orthorhombic Co2PtNi in Pmmm, orthorhombic by PET-OMat-S (machine-learned potential) → bulk elastic modulus 180 GPa
orthorhombic AgCuO4 in Imma, orthorhombic, +2% uniaxial deformation along [010] by MACE-MPA-0 (machine-learned potential) → strain-induced change in total energy 1.181 meV/atom, uniaxial stress σ (positive in tension) 1.353 GPa
rhombohedral Ag5NBr2 in R-3m, rhombohedral by r²SCAN → N(E) within ~0.2 eV of E_F 0.183 states/eV per atom
trigonal PtMoSe2Te2 in P3m1, trigonal by PBE+D3(BJ) → enthalpy of formation -0.19 eV/atom
antiperovskite Ca3SnO by MACE-MPA-0 (machine-learned potential) → enthalpy of formation -1.69 eV/atom
rhombohedral PbCdSSe in R3m, rhombohedral by PBE → calculated direct gap E_g,dir 1.589 eV
cubic CuHf in Pm-3m, cubic by revPBE → average v_F 3.053 10⁵ m/s, spin polarization near the Fermi level 10.46 %, largest local spin magnetic moment μ_spin 0.288 μ_B
HfTaC2 in P4/mmm by r²SCAN → softest optical mode frequency at q = 0 (negative if unstable) 159.3 cm^-1
orthorhombic Pd2Au2In3Sn in Amm2, orthorhombic, -1.2% uniaxial deformation along [001] by LDA (remark: doubtful) → strain-induced change in total energy 0.542 meV/atom
cubic Na3AsS4 in I-43m, cubic, keeping the Na3SbS4 lattice by HSE06@PBE → calculated direct gap E_g,dir 2.804 eV
LaLuO3 in P3m1 by SevenNet-l3i5 (machine-learned potential) → elastic constant C11 191.7 GPa, elastic constant C12 141.1 GPa, elastic constant C13 76.13 GPa, elastic constant C33 140.3 GPa, elastic constant C44 56.10 GPa
rhombohedral MgGeN2 in R3m, rhombohedral by PET-OMAD-S+D3(BJ) (machine-learned potential) (remark: without LO-TO splitting) → ω_max(Γ) 826 cm^-1
orthorhombic Nb2WSnSe8 in Imm2, orthorhombic by PBE+D3(BJ) → density 7.022 g/cm3, average distance from each atom to its closest neighbor 2.586 Å, cell length a 3.422 Å, b lattice parameter 24.81 Å, cell parameter along the c axis 6.241 Å, avg. NN distance at the Sn site (6 neighbors) 2.749 Å
Sn2BiSb3Te8 in Cm, -0.75% biaxial strain in the (100) plane by rev-vdW-DF2 → cell length a 28.04 Å, b lattice parameter 4.353 Å, cell parameter along the c axis 7.550 Å, density 6.631 g/cm3, average distance from each atom to its closest neighbor 3.074 Å, min. Te–1NN distance 2.997 Å
cubic Sn5C3 in P-43m, cubic by PBE (remark: without LO-TO splitting) → ω_max(Γ) 455 cm^-1
rhombohedral ordered GaAs0.4Sb0.6 in R3m, rhombohedral, -3% uniaxial deformation along [0001] by PET-OMAD-S (machine-learned potential) → cell volume per atom 25.7 Å³/atom
rhombohedral Ga2CS in R3m, rhombohedral, -1% uniaxial deformation along [0001] by r2SCAN+D3(BJ) → calculated direct gap E_g,dir 1.703 eV
monoclinic Pd2GeBi in Cm, monoclinic, under an applied pressure of 5 GPa by PBE → N(E) within ~0.2 eV of E_F 0.333 states/eV per atom
SnGe3Te4 in C2/m by HSE06@PBE → calculated direct gap E_g,dir 0.343 eV
tetragonal LuTaO4 in P-4m2, tetragonal by HSE06@PBE → calculated direct gap E_g,dir 4.944 eV
monoclinic RuIr4Co3 in P2, monoclinic, shear strain of +2.25% between the [001] and [010] directions by PBEsol → N(E) within ~0.2 eV of E_F 1.278 states/eV per atom, spin polarization near the Fermi level 4.46 %, largest local spin magnetic moment μ_spin 1.193 μ_B, strain-induced change in total energy 4.149 meV/atom, shear component of the stress tensor 4.649 GPa
LiBeBi in P4/nmm by PBE → density 6.483 g/cm3, average distance from each atom to its closest neighbor 2.716 Å, cell length a 4.185 Å, cell parameter along the c axis 6.579 Å, avg. NN distance at the Bi site (4 neighbors) 2.664 Å
YLuO3 in P3m1 by PBE → cell length a 3.618 Å, cell parameter along the c axis 5.833 Å, density 7.833 g/cm3, average distance from each atom to its closest neighbor 2.246 Å, min. O–1NN distance 2.153 Å, distance from O to its farthest first-shell neighbor 2.569 Å
FeCoB2 in Pmn21 by r²SCAN → net magnetization 0.32 Bohr magnetons per atom